With HSE06, we obtain for an ultrathin sheet of MoWS₂Se₂ (+0.8% biaxial strain in its plane) an E_vac − E_VBM of 5.90 eV.